Task: estimate the r2SCAN+rVV10 result for a C atom (bonded to 3 H and N; one of 4 alike) of intact adsorbed SiMe2(NMe2)2 on bare Ta(110) (coverage 0.81 per nm²) (remark: at best metastable, as a reacted form is lower).
Answer: d_min(C–H) 1.09 Å, maximum C–H bond length 1.10 Å, d(C–N) 1.50 Å and height z (z = 0 at the top heavy atom of the adsorbate-free surface) 3.2 Å

Q: What does r2SCAN+rVV10 give for a C atom (in C4H10AlO; bonded to 3 H and Al) of the adsorbed product of the step O-H* + AlMe2(OiPr) → O-AlMe(OiPr)* + CH4 on amorphous Ta2O5 surface with OH at an areal density of 4.7 nm⁻² (areal coverage of 0.79 per square nanometer) (remark: one small patch, and a learned potential made the glass; the surface is metastable, as it has a lower form; the product may have lower forms)?
A: The d_min(C–H) is 1.09 Å, the maximum C–H bond length is 1.10 Å, the d(C–Al) is 1.94 Å and the height z (z = 0 at the top heavy atom of the adsorbate-free surface) is 0.3 Å.

Task: estimate the r2SCAN+rVV10 result for a C atom (in C4H10N; bonded to 2 H, N and C; one of 2 alike) of the adsorbed product of the step Ta(NtBu)(NEt2)3 → Ta(NtBu)(NEt2)2* + NEt2* on clean TiN(100) slab (areal coverage of 0.86 per square nanometer) (remark: the product may have lower forms).
Answer: d_min(C–H) 1.09 Å, maximum C–H bond length 1.10 Å, d(C–N) 1.45 Å, d(C–C) 1.53 Å and height z (z = 0 at the top heavy atom of the adsorbate-free surface) 2.9 Å

Q: What does r2SCAN+rVV10 give for a C atom (in C3H9Si; bonded to 3 H and Si; one of 3 alike) of reacted SiMe3Cl (split into C3H9Si (on O) and Cl (on La)) on bare hexagonal La2O3(0001) (coverage 0.83 per nm²) (remark: other products may be lower)?
A: The d_min(C–H) is 1.09 Å, the maximum C–H bond length is 1.10 Å, the d(C–Si) is 1.87 Å and the height z (z = 0 at the top heavy atom of the adsorbate-free surface) is 2.7 Å.

Q: What does r2SCAN+rVV10 give for a C atom (in C8H24N4Ta; bonded to 3 H and N; C-N 1.46 Å; one of 2 alike) of reacted Ta(NMe2)5 (split into C8H24N4Ta (on Al and N) and C2H6N (on Al)) on clean AlN(10-10) slab (areal coverage of 0.59 per square nanometer) (remark: other products may be lower)?
A: The d_min(C–H) is 1.09 Å, the maximum C–H bond length is 1.10 Å and the height z (z = 0 at the top heavy atom of the adsorbate-free surface) is 4.9 Å.

Q: What does r2SCAN+rVV10 give for a C atom (in a molecule with no bond to the surface; bonded to 2 H, O and C) of intact adsorbed SiMe3(OEt) on hydroxylated α-Al2O3(0001), with 15.3 bridging OH per nm² (coverage 0.73 per nm²)?
A: The d_min(C–H) is 1.09 Å, the maximum C–H bond length is 1.10 Å, the d(C–O) is 1.43 Å, the d(C–C) is 1.52 Å and the height z (z = 0 at the top heavy atom of the adsorbate-free surface) is 3.0 Å.

Q: What does r2SCAN+rVV10 give for a C atom (bonded to 3 H and Ga, and to W of the surface; one of 2 alike) of intact adsorbed GaMe3 on bare W(110) (coverage 0.88 per nm²) (remark: at best metastable, as a reacted form is lower)?
A: The d_min(C–H) is 1.09 Å, the maximum C–H bond length is 1.12 Å, the d(C–Ga) is 2.06 Å, the length of the C-W bond to the substrate is 2.53 Å and the height z (z = 0 at the top heavy atom of the adsorbate-free surface) is 2.6 Å.

Task: estimate the r2SCAN+rVV10 result for a C atom (in a molecule with no bond to the surface; bonded to 3 H and N; one of 8 alike) of intact adsorbed Ti(NMe2)4 on β-Si3N4(0001) with 6.0 NH2 and 6.0 NH per nm² (coverage 0.67 per nm²).
Answer: d_min(C–H) 1.09 Å, maximum C–H bond length 1.10 Å, d(C–N) 1.45 Å and height z (z = 0 at the top heavy atom of the adsorbate-free surface) 2.5 Å